Calculated properties

Compound, Space group, Method, Result
orthorhombic CsFeO4, No. 62, r2SCAN+U, distance between the nearest iron and oxygen atoms 1.60 Å; distance between the nearest cesium and oxygen atoms 3.08 Å
tetragonal ZrCu4Al8, No. 139, r2SCAN, distance between the nearest copper and aluminum atoms 2.52 Å; distance between the nearest zirconium and aluminum atoms 2.98 Å